DFT results

Within DFT (r2SCAN), Sc$_{3}$MgSi [Cmce] is found to have an atomic volume of 22.1 Å³/atom.
Within r2SCAN+U, FeScRuO$_{5}$ [P2/m] is found to have an atomic volume of 12.0 Å³/atom.
Bi$_{2}$Te [P$\bar{3}$m1] was studied in r2SCAN+rVV10, where its atomic volume equals 35.0 Å³/atom.
Within hybrid DFT (HSE06), TlMg$_{2}$RuO$_{6}$ [R3] is found to have an atomic volume of 11.1 Å³/atom.